[DFT-LDA] Al2Ga2SSeTe2, two-dimensional crystal (remark: doubtful: it includes the strain energy of another functional's geometry): mixing enthalpy ΔH_mix with respect to Al4Te2SeS and Ga4Te2SeS in the same 2D structure = -16.50 meV per atom
[PET-OMAD-S+D3(BJ) (machine-learned potential)] Al3GaSSeTe2, two-dimensional crystal: mixing enthalpy ΔH_mix with respect to Al4Te2SeS and Ga4Te2SeS in the same 2D structure = 11.42 meV per atom